Simulation summary

[PBEsol] ordered BaCdSi0.25Ge0.75 (I4mm) (remark: without LO-TO splitting): ω_max(Γ) = 210 1/cm
[PET-OMAD-S (machine-learned potential)] HfTiN2S (I4mm) (remark: without LO-TO splitting): ω_max(Γ) = 660 1/cm
[r2SCAN] ordered Sr0.25Ca0.75Ge (Cm), under uniaxial strain of +2% in the [100] direction, other dimensions fixed (remark: without LO-TO splitting): ω_max(Γ) = 211 1/cm
[PBEsol] Pb4SnS3Se2 (Imm2), -1% (100) biaxial strain (remark: without LO-TO splitting): ω_max(Γ) = 219 1/cm
[CHGNet 0.3.0 (machine-learned potential)] Rb2AsAgCl6 (Fm-3m) (remark: without LO-TO splitting): ω_max(Γ) = 274 1/cm
[r²SCAN+rVV10] ordered YAl0.5In0.5Br4 (P-1), at the lattice parameters of Y2AlInI8 (remark: without LO-TO splitting): ω_max(Γ) = 207 1/cm
[PBEsol] Zr2CoSi2 (zirconium cobalt silicide) (Immm) (remark: without LO-TO splitting): ω_max(Γ) = 419 1/cm
[r2SCAN] Rb2Au6Se3S (Cm) (remark: without LO-TO splitting): ω_max(Γ) = 329 1/cm